First-principles data

The (0001) surface of CaLaSi (P63/mmc) was studied in r2SCAN, where its surface energy σ equals 0.8 J/m².
A (001) slab of La2 N3 Th1 (I4/mmm) was studied in PBE, where its surface energy σ equals 0.5 J/m².
Within r2SCAN, a (111) slab of Ac1 Pb2 Pt2 (P2_1/m) is found to have a surface energy σ of 0.7 J/m².
A (100) slab of Cd1 Pd2 Yb2 (P4/mbm) was studied in r2SCAN, where its surface energy σ equals 1.1 J/m².
Within PBE, a (100) slab of Ba1 La1 Rh4 (F-43m) is found to have a surface energy σ of 1.0 J/m².
The (110) surface of BaPdH2 (P4/mmm) was studied in r2SCAN, where its surface energy σ equals 0.4 J/m².
The (101) surface of CrIr (Pmma) (no spin) was studied in r2SCAN, where its surface energy σ equals 3.0 J/m².
A (001) slab of V1 W1 (P4/nmm) was studied in PBE, where its surface energy σ equals 3.1 J/m².
A (10-10) slab of Bi1 Cu1 Se2 (P6_3mc) was studied in r²SCAN+rVV10, where its surface energy σ equals 0.5 J/m².
Within r²SCAN+rVV10, a (100) slab of C1 Pb1 Y3 (Pm-3m) is found to have a surface energy σ of 1.2 J/m².
The (0001) surface of Y5In3 (P63/mcm) was studied in r2SCAN, where its surface energy σ equals 1.0 J/m².
Within r2SCAN, a (110) slab of Al1 Ni2 Zr1 (Fm-3m) (spin-unpolarized) is found to have a surface energy σ of 1.8 J/m².
Within r2SCAN, a (105) slab of Mg2 Pt1 (I4/mmm) is found to have a surface energy σ of 0.9 J/m².
A (001) slab of Ba1 Ir2 Sn2 (I4/mmm) was studied in PBE, where its surface energy σ equals 0.6 J/m².
A (0001) slab of Cs1 Cu2 Si1 (P6_3/mmc) was studied in r²SCAN+rVV10, where its surface energy σ equals 0.4 J/m².
A (013) slab of Nd4 O4 Se3 (Amm2) was studied in r2SCAN, where its surface energy σ equals 0.8 J/m².
A (10-1) slab of Li1 Na3 O6 Si2 (P2_1) was studied in r²SCAN+rVV10, where its surface energy σ equals 0.9 J/m².
Within r2SCAN, the (11-20) surface of ReSiB2P3 (P63mc) is found to have a surface energy σ of 2.2 J/m².
The (210) surface of δ-TaN (Fm-3m) was studied in r²SCAN+rVV10 (remark: perhaps lowered by a distortion), where its surface energy σ equals 1.9 J/m².
Within r²SCAN+rVV10, a (100) slab of Ce2 Li1 Os1 (Fm-3m) (a different cut) is found to have a surface energy σ of 1.1 J/m².
A (0001) slab of Bi1 Cu1 Se1 Te1 (P6_3mc) was studied in r²SCAN+rVV10, where its surface energy σ equals 0.3 J/m².
Within r2SCAN, the (0001) surface of Hf2Pb2B (P-3m1) is found to have a surface energy σ of 0.2 J/m².
Within r²SCAN+rVV10, a (111) slab of Be1 Hf1 (Pm-3m) is found to have a surface energy σ of 2.8 J/m².
A (100) slab of Te1 Tl1 (Fm-3m) was studied in PBE, where its surface energy σ equals 0.1 J/m².